compound  space group  system  functional  result
tetragonal LaAu₂ZnGe  #129  -  MACE-MPA-0 (machine-learned potential)  shear modulus (Hill average) 21.76 GPa; Young's modulus (Hill average) 60.17 GPa; elastic constant C11 120.7 GPa; elastic constant C12 53.56 GPa; elastic constant C13 78.58 GPa; elastic constant C33 108.0 GPa
orthorhombic ordered Sn₀.₂₅Si₀.₂₅Ge₀.₅  #25  -  MACE-MPA-0 (machine-learned potential)  shear modulus (Hill average) 27.08 GPa; Young's modulus (Hill average) 71.13 GPa; Poisson's ratio (Hill average) 0.313; Vickers hardness (empirical estimate) 4.090 GPa; longitudinal speed of sound in a polycrystal 4.540 km/s; transverse speed of sound in a polycrystal 2.368 km/s
monoclinic KTlIn₂Cl₄  #10  -  PET-OMat-S (machine-learned potential)  shear modulus (Hill average) 6.96 GPa; Young's modulus (Hill average) 18.62 GPa; Poisson's ratio (Hill average) 0.338; longitudinal speed of sound in a polycrystal 2.744 km/s; transverse speed of sound in a polycrystal 1.358 km/s; elastic Debye temperature 140.3 K
Hf6GaAs2  P3  -  MACE-MPA-0 (machine-learned potential)  shear modulus (Hill average) 61.79 GPa; Young's modulus (Hill average) 161.1 GPa; elastic constant C11 202.5 GPa; elastic constant C12 98.16 GPa; elastic constant C13 109.3 GPa; elastic constant C33 192.8 GPa
monoclinic Zn₂CrO₄  #15  -  MACE-MPA-0 (machine-learned potential)  shear modulus (Hill average) 15.08 GPa; Young's modulus (Hill average) 41.25 GPa; Poisson's ratio (Hill average) 0.367; longitudinal speed of sound in a polycrystal 4.277 km/s; transverse speed of sound in a polycrystal 1.957 km/s; elastic Debye temperature 267.1 K
cubic TiCo₄Ir  #216  -  MACE-MPA-0 (machine-learned potential)  shear modulus (Hill average) 89.96 GPa; Young's modulus (Hill average) 236.0 GPa; elastic constant C11 325.7 GPa; elastic constant C12 150.5 GPa; elastic constant C44 91.57 GPa; Poisson's ratio (Hill average) 0.312
hexagonal RuCo₅  #189  -  MACE-MPA-0 (machine-learned potential)  shear modulus (Hill average) 99.73 GPa; Young's modulus (Hill average) 257.6 GPa; elastic constant C11 349.4 GPa; elastic constant C12 149.2 GPa; elastic constant C13 115.9 GPa; elastic constant C33 392.3 GPa
Ag5Cu3  P4/mmm  -  PET-MAD-S 1.6 (machine-learned potential)  shear modulus (Hill average) 32.50 GPa; Young's modulus (Hill average) 87.85 GPa; elastic constant C11 140.5 GPa; elastic constant C12 64.61 GPa; elastic constant C13 91.42 GPa; elastic constant C33 110.7 GPa
monoclinic In₃BN₂As₂  #8  -  SevenNet-l3i5 (machine-learned potential)  shear modulus (Hill average) 11.95 GPa; Young's modulus (Hill average) 34.18 GPa; Poisson's ratio (Hill average) 0.429; longitudinal speed of sound in a polycrystal 3.972 km/s; transverse speed of sound in a polycrystal 1.396 km/s; elastic Debye temperature 180.1 K
delta-gallium selenide  -  -  PET-OMat-S+D3(BJ) (machine-learned potential)  shear modulus (Hill average) 18.25 GPa; Young's modulus (Hill average) 45.73 GPa; elastic constant C11 90.84 GPa; elastic constant C12 26.32 GPa; elastic constant C13 9.59 GPa; elastic constant C33 37.38 GPa
trigonal NaLiV₂S₄  #164  using the NaLiTa₂S₄ cell parameters  PBEsol  shear modulus (Hill average) 45.19 GPa; Young's modulus (Hill average) 107.7 GPa; elastic constant C11 139.8 GPa; elastic constant C12 32.54 GPa; elastic constant C13 17.50 GPa
rhombohedral Zr₅Al₂B₃  #166  -  PET-OMat-S (machine-learned potential)  shear modulus (Hill average) 50.33 GPa; Young's modulus (Hill average) 129.2 GPa; elastic constant C11 153.7 GPa; elastic constant C12 76.03 GPa; elastic constant C13 64.71 GPa; elastic constant C33 175.9 GPa